According to PBEsol, Mn₆Ta₅Hf (Cmmm) has a density of states within about 0.4 eV of the Fermi level of 0.558 states/eV per atom.
According to LDA, Ir substituting for Mg in LiNbO3-type MgTiO3 (R3c) (1 in 8) (remark: doubtful) has a net spin moment of the cell of 0.494 μB and a largest spin moment on one atom of 0.061 μB.
According to r2SCAN, the (110) surface of Hf4NiGe4 (C2/m) (13.8 Å film) has a mean distance to the nearest neighbour of 2.554 Å, a distance between the film's outermost nuclei of 13.82 Å and a shortest distance between two atoms of 2.355 Å.
At the r2SCAN level, the neutral O vacancy (next to 3 Ir) in Ir₃MoO₈ (R3̄) (cell size N_atoms = 24) shows a density of states within about 0.4 eV of the Fermi level of 0.327 states/eV per atom.
According to PBEsol, the neutral La vacancy in Ga₃La (P6₃/mmc) (Ga-rich limit, 24-atom supercell) has a formation energy of 1.59 eV.
At the HSE12s level, Al₃CoSc₂ (P6₃/mmc) shows a density of states within about 0.4 eV of the Fermi level of 0.392 states/eV per atom.
At the HSE06 level, the InCsBr₃ (110) surface (Fm3̄m) (d_slab = 16.1 Å) shows a mean distance to the nearest neighbour of 2.941 Å, a distance between the film's outermost nuclei of 15.48 Å and a shortest distance between two atoms of 2.595 Å.
At the HSEsol level, the MnMgSi (100) surface (P4/nmm) (d_slab = 5.7 Å) (remark: doubtful: the result may owe much to the strain of another method's geometry) shows a largest spin moment on one atom of 3.691 μB.
At the LDA level, the (010) surface of WAs2 (C2/m) (4.9 Å film) shows a density of states within about 0.2 eV of the Fermi level of 0.491 states/eV per atom.
At the r2SCAN level, Zr₂N (P3̄m1) shows a density of states within about 0.2 eV of the Fermi level of 0.898 states/eV per atom and a mean Fermi velocity of 2.741 10⁵ m/s.
At the r2SCAN level, the Ni₅PdFe₆ (010) surface (Cmmm) (d_slab = 5.3 Å) shows a net magnetic moment of 1.87 μB/atom.
According to HSE06, Hf substituting for Zn in stannite-type ZnCu₂GeTe₄ (1/4 substitution) has a computed gap between filled and empty levels of 0.000 eV.